{"compound": "amorphous In-Ga-Zn oxide (In:Ga:Zn = 3:1:1)", "system": "In atom (bonded to 5 O; 2.78 Å from the defect) at interstitial H (charge +1; as a hydroxyl; nearest metals In at 2.5 Å, Ga at 2.6 Å, In at 2.7 Å, In at 2.7 Å and In at 2.8 Å)", "method": "LAK on r2SCAN geometries", "remark": "such values missed their lab check, which had only other elements; a learned potential made the glass", "indium-115 quadrupolar coupling C_Q [MHz]": -329}
{"compound": "amorphous In2O3", "system": "In atom (bonded to 6 O; 2.67 Å from the defect) at interstitial H (charge +1; as a hydroxyl; nearest metals In at 2.5 Å, In at 2.6 Å, In at 2.7 Å, In at 2.8 Å and In at 3.0 Å)", "method": "LAK on r2SCAN geometries", "remark": "such values missed their lab check, which had only other elements; a learned potential made the glass; the sign means little, as η is near 1", "indium-115 quadrupolar coupling C_Q [MHz]": -159}
{"compound": "amorphous InGaZnO4", "system": "In atom (bonded to 5 O; 3.42 Å from the defect) at interstitial H (charge -1; as H on metal; nearest metals Zn at 1.7 Å, In at 2.1 Å, Zn at 2.9 Å, Ga at 3.0 Å and In at 3.2 Å)", "method": "HSE06 on r2SCAN geometries", "remark": "such values missed their lab check, which had only other elements; a learned potential made the glass; usually not the lowest form at this charge; includes a lasting rearrangement of the glass", "indium-115 quadrupolar coupling C_Q [MHz]": 221}
{"compound": "amorphous phase of In-Ga-Zn-O with 3:1:2 cation stoichiometry", "system": "In atom (bonded to 5 O at 2.07 to 2.18 Å) (the higher in coupling of 2 such), defect-free, quenched sample 5", "method": "HSE06 on r2SCAN geometries", "remark": "such values missed their lab check, which had only other elements; a learned potential made the glass", "indium-115 quadrupolar coupling C_Q [MHz]": 215}
{"compound": "amorphous phase of In-Ga-Zn-O with 4:2:3 cation stoichiometry", "system": "In atom (bonded to 6 O; 3.79 Å from the defect) at an O vacancy (charge 0; the missing O was bonded to 1 In, 1 Ga and 1 Zn; nearest metals Ga at 1.5 Å, Zn at 1.6 Å, In at 2.1 Å, In at 3.2 Å and In at 3.4 Å)", "method": "r²SCAN", "remark": "such values missed their lab check, which had only other elements; a learned potential made the glass", "indium-115 quadrupolar coupling C_Q [MHz]": 136, "EFG asymmetry parameter η": 0.59}
{"compound": "amorphous phase of In-Ga-Zn-O with 2:1:1 cation stoichiometry", "system": "In atom (bonded to 5 O at 2.03 to 2.34 Å), defect-free, quenched sample 6", "method": "r2SCAN with semicore states", "remark": "such values missed their lab check, which had only other elements; a learned potential made the glass", "indium-115 quadrupolar coupling C_Q [MHz]": -368}
{"compound": "amorphous phase of In-Ga-Zn-O with 5:1:3 cation stoichiometry", "system": "In atom (bonded to 5 O; to 6 O without the defect; 2.35 Å from the defect) at an O vacancy holding one H (charge +1; as H on metal; the missing O was bonded to 3 In and 1 Ga; nearest metals Ga at 1.8 Å, In at 2.2 Å, In at 2.3 Å, In at 2.3 Å and In at 3.4 Å)", "method": "r²SCAN", "remark": "such values missed their lab check, which had only other elements; a learned potential made the glass", "indium-115 quadrupolar coupling C_Q [MHz]": 147, "EFG asymmetry parameter η": 0.56}
{"compound": "amorphous In-Ga oxide (In:Ga = 2:1)", "system": "In atom (bonded to 5 O at 2.11 to 2.24 Å), defect-free, quenched sample 2", "method": "LAK on r2SCAN geometries", "remark": "such values missed their lab check, which had only other elements; a learned potential made the glass; the sign means little, as η is near 1", "indium-115 quadrupolar coupling C_Q [MHz]": -184}
{"compound": "amorphous In-Ga-Zn oxide (In:Ga:Zn = 10:1:1)", "system": "In atom (bonded to 5 O; 2.63 Å from the defect) at an O vacancy holding one H (charge -1; as H on metal; the missing O was bonded to 4 In; nearest metals In at 2.2 Å, In at 2.4 Å, In at 2.5 Å, In at 2.6 Å and In at 2.6 Å)", "method": "LAK on r2SCAN geometries", "remark": "such values missed their lab check, which had only other elements; a learned potential made the glass; it may ionize in a larger cell; metals trap two of the electrons, and in HSE06 such forms are almost never as stable as charge +1", "indium-115 quadrupolar coupling C_Q [MHz]": -366}
{"compound": "amorphous In-Ga-Zn oxide (In:Ga:Zn = 2:3:1)", "system": "In atom (with a share of the trapped electrons; neighbours O at 2.14, 2.18, 2.26 and 2.56 Å; nearest metal Ga at 2.63 Å; 1.39 Å from the defect) at an O vacancy (charge 0; the missing O was bonded to 1 In and 2 Ga; nearest metals In at 1.4 Å, Ga at 2.0 Å, Ga at 2.5 Å, Zn at 3.5 Å and Ga at 3.5 Å)", "method": "HSE06 on r2SCAN geometries", "remark": "such values missed their lab check, which had only other elements; a learned potential made the glass", "indium-115 quadrupolar coupling C_Q [MHz]": 355, "EFG asymmetry parameter η": 0.65}
{"compound": "amorphous phase of In-Ga-Zn-O with 1:2:1 cation stoichiometry", "system": "In atom (with a share of the trapped electrons; neighbours O at 2.16, 2.16 and 2.17 Å; nearest metal Ga at 2.75 Å; 1.55 Å from the defect) at an O vacancy (charge 0; the missing O was bonded to 1 In and 2 Ga; nearest metals In at 1.6 Å, Ga at 1.7 Å, Ga at 2.1 Å, Ga at 3.5 Å and Ga at 3.7 Å)", "method": "HSE06 on r2SCAN geometries", "remark": "such values missed their lab check, which had only other elements; a learned potential made the glass", "indium-115 quadrupolar coupling C_Q [MHz]": -407, "EFG asymmetry parameter η": 0.37}
{"compound": "amorphous In-Ga-Zn oxide (In:Ga:Zn = 4:1:1)", "system": "In atom (bonded to 5 O; to 4 O without the defect; 3.70 Å from the defect) at an O vacancy holding two H (charge 0; as two H on metals; the missing O was bonded to 4 In; nearest metals In at 2.2 Å, In at 2.2 Å, In at 2.2 Å, In at 2.3 Å and In at 3.7 Å)", "method": "LAK on r2SCAN geometries", "remark": "such values missed their lab check, which had only other elements; a learned potential made the glass; includes a lasting rearrangement of the glass", "indium-115 quadrupolar coupling C_Q [MHz]": 216}
{"compound": "a-InZnO (In:Zn = 1:3)", "system": "In atom (bonded to 5 O at 2.12 to 2.24 Å), defect-free, quenched sample 4", "method": "r2SCAN with semicore states", "remark": "such values missed their lab check, which had only other elements; a learned potential made the glass; the sign means little, as η is near 1", "indium-115 quadrupolar coupling C_Q [MHz]": 180}
{"compound": "amorphous In-Zn oxide (In:Zn = 5:1)", "system": "In atom (bonded to 6 O; 3.60 Å from the defect) at an O vacancy (charge +2; the missing O was bonded to 3 In; nearest metals In at 2.0 Å, In at 2.3 Å, In at 2.7 Å, In at 3.2 Å and In at 3.3 Å)", "method": "r²SCAN", "remark": "such values missed their lab check, which had only other elements; a learned potential made the glass", "indium-115 quadrupolar coupling C_Q [MHz]": 205, "EFG asymmetry parameter η": 0.69}
{"compound": "amorphous In-Zn oxide (In:Zn = 2:1)", "system": "In atom (bonded to 6 O; 2.82 Å from the defect) at interstitial H (charge -1; as a hydroxyl; nearest metals Zn at 2.6 Å, In at 2.7 Å, In at 2.8 Å, Zn at 2.9 Å and In at 3.1 Å)", "method": "LAK on r2SCAN geometries", "remark": "such values missed their lab check, which had only other elements; a learned potential made the glass; it may ionize in a larger cell; metals trap two of the electrons, and in HSE06 such forms are almost never as stable as charge +1; the sign means little, as η is near 1", "indium-115 quadrupolar coupling C_Q [MHz]": 183}
{"compound": "a-InZnO (In:Zn = 1:2)", "system": "In atom (bonded to 5 O; 3.97 Å from the defect) at an O vacancy (charge +2; the missing O was bonded to 4 In; nearest metals In at 2.4 Å, In at 2.4 Å, In at 2.5 Å, In at 2.7 Å and Zn at 3.0 Å)", "method": "r²SCAN", "remark": "such values missed their lab check, which had only other elements; a learned potential made the glass; the structure isn't a minimum in HSE06", "indium-115 quadrupolar coupling C_Q [MHz]": 247, "EFG asymmetry parameter η": 0.73}